Task: estimate the r2SCAN+rVV10 result for Cu₂CsICl₂ (space group P2₁/m).
Answer: phonon cut-off frequency ν_max 246 1/cm, highest longitudinal-optic mode frequency at the Brillouin zone centre 245 1/cm, phonon band center 109 1/cm, Debye temp. (from avg. phonon frequency) 208 K, width of the largest phonon bandgap 15 1/cm and vibrational energy at 0 K 20.2 meV/atom